β-Ga2O3 [C2/m], S on O's site, charge +3, spin 1/2, on the O site with 3 Ga at a mean 1.91 Å, about C1 symmetry, nucleus: Ga with 3 O at 1.78 to 1.81 Å and 1 S at 2.36 Å, 2.36 Å from the atom with the most spin by PBEsol on HSE06 geometries (remark: this charge is never the stable one; the isotropic part lacks core polarization) => isotropic hyperfine parameter a(⁶⁹Ga) -22.1 MHz, axial hyperfine coupling constant b of ⁶⁹Ga (with A∥ = a + 2b) -0.70 MHz
wurtzite GaN [P63mc], complex formed by a Cd dopant on a Ga site and a Fe dopant on a Ga site (CdGa–FeGa), charge 0, spin 2, about C1 symmetry, nucleus: Ga with 4 N at 1.93 to 1.99 Å, 3.17 Å from the atom with the most spin by HSE06 hybrid DFT (remark: the isotropic part lacks core polarization) => isotropic hyperfine parameter a(⁶⁹Ga) 12.4 MHz, axial hyperfine coupling constant b of ⁶⁹Ga (with A∥ = a + 2b) 0.39 MHz
diamond cubic Si, complex formed by a substitutional Ga dopant and Cr at an interstitial site (Ga_Si–Cr_i), charge 0, spin 5/2, about C3v symmetry, nucleus: Ga with 4 Si at 2.33 to 2.47 Å and 1 Cr at 2.51 Å, part of the defect, 2.51 Å from the atom with the most spin by PBEsol on HSE06 geometries (remark: the isotropic part lacks core polarization) => isotropic hyperfine parameter a(⁶⁹Ga) -8.64 MHz, axial hyperfine coupling constant b of ⁶⁹Ga (with A∥ = a + 2b) -2.34 MHz
ZB GaAs, complex formed by antisite As on the Ga sublattice and an O dopant on an As site (AsGa–OAs), charge 0, spin 1/2, about C3v symmetry, nucleus: Ga with 4 As at 2.45 to 2.49 Å, 6.82 Å from the atom with the most spin, mean of 6 alike by HSE06 hybrid DFT (remark: this charge is never the stable one; the cell is far too small for this state; the isotropic part lacks core polarization) => isotropic hyperfine parameter a(⁶⁹Ga) 118 MHz, axial hyperfine coupling constant b of ⁶⁹Ga (with A∥ = a + 2b) 1.96 MHz
alpha-Al2O3 [R-3c], C on Al's site next to Ga on Al's site, charge +2, spin 1/2, about C1 symmetry, nucleus: Ga with 5 O at 1.81 to 2.12 Å, part of the defect, 4.26 Å from the atom with the most spin by DD-PBE0 on HSE06 geometries (remark: the isotropic part lacks core polarization) => isotropic hyperfine parameter a(⁶⁹Ga) -1.13 MHz, axial hyperfine coupling constant b of ⁶⁹Ga (with A∥ = a + 2b) 0.29 MHz
zinc-blende GaP [F-43m], Si on Ga's site next to a vacancy of P, charge +1, spin 1/2, about Cs symmetry, nucleus: Ga with 4 P at 2.35 to 2.39 Å, 3.91 Å from the atom with the most spin, mean of 2 alike by HSE06 hybrid DFT (remark: this charge is never the stable one; the isotropic part lacks core polarization) => isotropic hyperfine parameter a(⁶⁹Ga) 80.5 MHz, axial hyperfine coupling constant b of ⁶⁹Ga (with A∥ = a + 2b) 7.27 MHz